First-principles data

With LDA (VWN), we obtain for SrPbBr$_2$Cl$_2$ (space group P$\bar{4}$m2) (remark: doubtful: it includes the strain energy of another functional's geometry) an energy of mixing ΔE$_{mix}$ (reference states: SrPbCl$_4$ and SrPbBr$_4$, both in space group P4/mmm) of 12.51 meV per atom.
Calculations on SrPbBrCl$_3$ (space group Pmm2) with r2SCAN (remark: doubtful: the cell and its end members may not have kept one structure) yield an energy of mixing ΔE$_{mix}$ (reference states: SrPbCl$_4$ and SrPbBr$_4$, both in space group P4/mmm) of 8.842 meV per atom.